| Compound | Space group | Theory | Remark | Energy of mixing from YGa3N4 and YGa3As4 in the Pmm2 structure [meV/atom] |
|---|---|---|---|---|
| Y2Ga6As3N5 | Amm2 | r2SCAN meta-GGA | doubtful: the cell and its end members may not have kept one structure | 112.7 |